Calculated properties

Compound  Symmetry  Case  Theory  Remark  Result
NbWS3Se  -  sheet  r²SCAN-L  -  near-Fermi-level density of states (DOS, window half-width ≈ 0.4 eV) 0.433 states/eV per atom
Ca$_2$RuSi$_2$  C2/m  Ga replacing Si (Ga$_\text{Si}$) (3-fold site), 1 in 12  r²SCAN  -  substitutional energy 0.56 eV
Hf$_3$TiS$_8$  R$\bar{3}$m  -  rVV10  -  average electron effective mass 0.55 mₑ
Zr$_3$CP(100) surface  Cmcm  6.9 Å film  PET-MAD-S 1.6 (machine-learned potential)  -  E$_{surf}$ 2.59 J m-2
double perovskite barium indium tantalate  -  Sr replacing Ba (Sr$_\text{Ba}$), 1 in 8  DD-PBE0  -  calculated largest energy gap near the Fermi level 6.542 eV; calculated HOMO-LUMO gap 6.542 eV
WTi$_2$C$_2$Si  P3m1  Mn replacing Ti (Mn$_\text{Ti}$) (site 3 of 4), 1 in 16  HSE06  doubtful: the cells may differ in a second way, such as a distortion that only some of them made, so their differences needn't come from the stated change  near-Fermi-level density of states (DOS, window half-width ≈ 0.4 eV) 0.288 states/eV per atom
pyrite-type PbO2  Pa-3  Zn substituting for Pb, 1 in 8  r²SCAN  -  calculated HOMO-LUMO gap 0.000 eV
NbMoSi  Pnma  neutral Mo vacancy, 24-atom cell  r²SCAN+SOC  -  near-Fermi-level density of states (DOS, window half-width ≈ 0.4 eV) 0.539 states/eV per atom
Sr$_2$AgPdNi$_2$Au$_6$  C2  -  WC  doubtful: it includes the strain energy of another functional's geometry  Sr$_2$AgPdAu$_8$–Sr$_2$AgPdNi$_8$ mixing energy (P$\bar{6}$m2 endmembers as reference) -5.042 meV/atom
Zr$_5$NbPt$_2$  P$\bar{4}$m2  -  PET-OMAD-S (machine-learned potential)  -  formation enthalpy -0.56 eV per atom
ZrTi7C4  Pm  neutral C vacancy (site 2 of 3), 36-atom cell  r²SCAN  -  average outward movement of the atoms coordinating the defect site 0.035 Å; displacement d$_{max}$ of the most displaced host atom 0.066 Å
Ti3VC2Sb2  P3m1  (11-20) surface, 8.0 Å film  TM  -  near-Fermi-level density of states (DOS, window half-width ≈ 0.2 eV) 0.527 states/eV per atom